DFT results

Sb2O3 in Pccn was studied in an optimally tuned hybrid (PBE-based, with a spin-orbit correction), where its computed direct–fundamental bandgap difference (optimally tuned hybrid functional) equals 0.00 eV.
InO4V in I4_1/a, tetragonal was studied in HSE06, where its computed energy gap equals 3.1 eV.
Al2As2Sr in P6_3/mmc, hexagonal (temperature: 300, grain: 50) was studied in Boltzmann equation in PET-MAD, on a structure that the potential relaxed and DFT didn't, where its MLIP-BTE ⟨κ_lat⟩ at room temperature equals 11.14 W m⁻¹ K⁻¹, its largest principal value of the lattice thermal conductivity tensor at room temperature (machine learning interatomic potential, phonon BTE) equals 12.78 W m⁻¹ K⁻¹, its lowest principal lattice thermal conductivity (LTC) at room temperature from a phonon BTE calculation with a machine learning potential (MLP) equals 7.87 W m⁻¹ K⁻¹, its max-to-min anisotropy ratio of the phonon thermal conductivity at room temperature from BTE calculations with a machine-learned force field equals 1.63, its average isotopically pure lattice thermal conductivity at room temperature (BTE, machine-learning potential) equals 11.22 W m⁻¹ K⁻¹ and its average phonon broadening relative to mode frequency at room temperature from the BTE with a machine-learning force field equals 0.7 %.
Hf2TaO2N3 in Cmcm was studied in r2SCAN, where its ΔH_f equals -2.4 eV per atom.